First-principles data

With rev-vdW-DF2 on r²SCAN+rVV10 geometries, we obtain for one Ni atom on defective free-standing monolayer 1H-MoS₂ (a single V_S in the upper face) under 2% biaxial tension (remark: the same calculation in r2SCAN+rVV10 missed its lab check) an E_bind at the most favourable binding site, free-atom reference, positive when bound of 4.52 eV, an E_TS − E_free atom for penetration through the sheet of -1.32 eV, an energy relative to an adatom on the pristine sheet at its deepest site of -1.02 eV and an energy at the top of the pass-through path measured from the adatom state on the pristine monolayer of 2.18 eV.

Calculations on a Si atom (bonded to 4 O at 1.57 to 1.66 Å; bonded to the added O; 3.2 Å into the amorphous SiO2 from the interface) at a Si dangling bond (backed by three O) with added O (charge -1; 3.0 Å into the amorphous SiO2 from the interface) in a stack of Si(001)–SiO₂ interface with r²SCAN ΔSCF on HSE06 geometries (remark: atoms' shifts narrowly missed their lab check; one small model of the interface; a bond of the stack has broken; the frozen core made Si's shifts 12% too large in test molecules) yield a Si 2p core-level shift relative to the same atom in the defect-free structure of -0.81 eV.